DFT results

r2SCAN+rVV10 gives AlGaSb2 in Pmc21, #26 an electron effective mass of 0.16 m₀.

r2SCAN+rVV10 gives WNb2SrSe6 in P-6, #174 a volume per atom of 24.0 Å³/atom.

r2SCAN+rVV10 predicts that niobium dioxychloride in P21/m, #11 has a lowest optic-mode frequency ω_opt,min of 68 cm-1, an ω_max(Γ) with LO–TO splitting of 929 cm-1, a combined spectral width of the hyperbolic regions of 508 cm-1 and a frequency of the softest polar mode of 98 cm-1.

HSE06 predicts that SiP2OF2 in P-1, #2 has a calculated minimum direct energy gap of 1.50 eV.

strained cells' stresses (r2SCAN) gives Be4ZnSe5 in R3m, #160 (temperature: 300, bands: hse06, carriers: holes, doping: 19) an AMSET input longitudinal modulus of 139 GPa.

GW (G₀W₀@r2SCAN) gives SnNa2S3 in C2/c, #15 (start: r²SCAN) a calculated band-gap energy of 2.92 eV.

r2SCAN predicts that CuRhH4 in P4/mmm, #123 has a formation energy of 0.12 eV atom⁻¹.

HSE06+D3 gives CaK2Ge2Te2O12 in R-3, #148 a formation energy of -1.77 eV atom⁻¹.

the Bethe-Salpeter equation (on r2SCAN's bands) gives thallium monofluoride in Cmcm, #63 a lowest singlet exciton binding energy from the Bethe–Salpeter equation of 0.423 eV and an exciton singlet–triplet splitting of 125.6 meV.

r2SCAN, from the optical spectrum predicts that CuKTe2 in P4/nmm, #129 (wavelength: 633, thickness: 10) has a Drude plasma energy ħω_p of 5.30 eV.

r2SCAN, of the electrons alone, at long wavelengths gives orthorhombic yttrium orthocobaltite an optical refractive index of 2.854 and a birefringence of 0.093.

r2SCAN predicts that Li3NaSiO4 in I41/a, #88 has an εs of 7.8.

G₀W₀@r2SCAN predicts that Ra2TiO4 in P21/c (start: r²SCAN) has a smallest direct energy gap from single-shot GW with r²SCAN orbitals and eigenvalues of 5.94 eV and a smallest vertical gap minus band gap by single-shot GW on r2SCAN orbitals of 0.12 eV.

r2SCAN with spin-orbit coupling, by independent particles and with the shift to HSE06's gap, where absorption reaches 1 per μm gives KSbBr4 in Pnna, #52 (gap: HSE06, wavelength: 589, thickness: 500) a photon energy at which the absorption coefficient reaches 1 μm⁻¹ with spin-orbit coupling of 3.46 eV.

PBEsol predicts that ZrSc in Fd-3m, #227 has an isochoric thermal pressure coefficient γV at 300 K calculated with PBEsol of 2.08 MPa/K and a magnitude of (∂P/∂T)_V at 300 K from PBEsol of 2.08 MPa/K.

PBE gives OsMnB4 in P-6m2, #187 a density ρ of 9.50 g cm⁻³, an energy relative to competing phases of -22 meV atom⁻¹, a cohesive energy of 6.54 eV atom⁻¹ and a N(EF) of 0.18 per eV per atom.

r2SCAN+rVV10 predicts that BiAgBa in P63/mmc, #194 has a formation energy of -0.79 eV atom⁻¹.

the Wannier-Mott model (on r2SCAN's masses and permittivity) gives ZnGa2P3H3Se in Cmc21 a Wannier–Mott exciton Rydberg energy Ry* of 0.053 eV and an effective Bohr radius of the Mott-Wannier exciton of 21.4 Å.

r2SCAN+rVV10 predicts that MoTe in P63/m, #176 has a formation energy of -0.24 eV atom⁻¹.

r2SCAN gives CdMgF4 in Cmc21, #36 a net magnetization of 0.00 Bohr magnetons per atom.

phonons alone in PBEsol, at 300 K predicts that rhodium ditelluride in C2/m, #12 has a 300 K mean free path of conduction electrons of 21.0 nm.

a learned potential, on a structure that the potential relaxed and DFT didn't predicts that Be3CuP2 in P-4m2, #115 has a mean atomic volume of the structure optimised with a machine-learned potential and not with DFT of 12.07 Å³/atom, a MLFF formation energy E_form of the MLFF-optimised structure without DFT re-optimisation of 0.006 eV atom⁻¹ and a ΔE_MLIP vs. competing phases (MLIP-relaxed, not DFT-relaxed) of 301 meV atom⁻¹.

r2SCAN gives IrLuB2 in Pnma, #62 a Fermi velocity (RMS average) of 3.26 10⁵ m/s.

r2SCAN+rVV10 gives RaTe3 in P-421m a net magnetization of 0.00 Bohr magnetons per atom.

a learned potential, quasi-harmonic to first order, on a structure that the potential relaxed and DFT didn't gives PbSr2Na2O5 in P-1, #2 an orientationally averaged coefficient of linear thermal expansion α at 300 K from a machine-learned interatomic potential of 11.7 ×10⁻⁶ K⁻¹, an average coefficient of linear thermal expansion between 300 and 1000 K from a machine-learned interatomic potential of 12.9 ×10⁻⁶ K⁻¹, a Grüneisen γ (300 K, ML potential) of 1.06 and a thermal pressure coefficient at 300 K from a machine-learning potential of 2.51 MPa/K.

r2SCAN predicts that Nb2ThO6 in C2/m, #12 has a density ρ of 6.70 g cm⁻³, an energy relative to competing phases of 89 meV atom⁻¹ and a cohesive energy of 7.15 eV atom⁻¹.

r2SCAN+rVV10 gives In4Ti8BN3 in P-3m1, #164 a formation energy of -1.05 eV atom⁻¹.

isotropic Eliashberg theory in PBEsol predicts that SnCu2Li in P63/mmc, #194 has an isotropic Eliashberg Tc of 0.0 K.

r2SCAN gives Sr2TlSbO6 in R-3, #148 a calculated minimum direct energy gap of 1.66 eV.

r2SCAN predicts that CdSrO2 in P3121, #152 has a volume per atom of 17.9 Å³/atom.

r2SCAN+rVV10 gives K10Na9Cl19 in C2/m a volume per atom of 26.4 Å³/atom.

r2SCAN, for the best-conducting or the mean polarisation gives zirconium silicon sulfide in P4/nmm, #129 an Epl of the lowest plasmon mode (best-conducting or average polarization) of 19.93 eV.